compound  system  method  remark  result
structural model 2 of the Si(001)/SiO2 interface  Si dangling bond (backed by three Si, a model of the Pb1 centre) near the interface, 1.1 Å into the Si from interface 2, total charge 0, reaction: Si-H → H in one of that atom's back bonds  RPBE + transition-state theory with a kT/h prefactor  one path at one site in one model; the bonds that change differ from those named; an end point may not be fully relaxed; more than one step, with one saddle converged; the same calculation in HSE06 missed its lab check  log10 of the zero-point-corrected forward rate per second (at 125 °C) -9.1; log10 of the zero-point-corrected forward rate per second (at 400 °C) 0.1
C dangling bond (three Si back bonds) near the interface of SiO2 with the polar faces of 4H-SiC  0.8 Å into the 4H-SiC from interface 2, the C face, (000-1), of 4H-SiC against SiO2, total charge 0, reaction: C• + H2 → C-H + H  RPBE + transition-state theory with a kT/h prefactor  one path at one site in one model; the same calculation in HSE06 missed its lab check  log10 of the zero-point-corrected forward rate per second (at 125 °C) 3.5; log10 of the zero-point-corrected forward rate per second (at 400 °C) 7.6; log10 of the zero-point-corrected reverse rate per second (at 125 °C) 7.6; log10 of the zero-point-corrected reverse rate per second (at 400 °C) 10.0
threefold-coordinated Si atom with one dangling bond and three O neighbours, near the interface between SiO2 and Si0.75Ge0.25(001) strained to the Si lattice  3.6 Å into the amorphous SiO2 from interface 2, total charge 0, reaction: Si-Cl + H2O → Si-OH + HCl  HSE06 + transition-state theory with a kT/h prefactor  one path at one site in one model; the reactants have a lower arrangement; not checked against measurements  log10 of the zero-point-corrected forward rate per second (at 125 °C) -0.9; log10 of the zero-point-corrected forward rate per second (at 400 °C) 5.0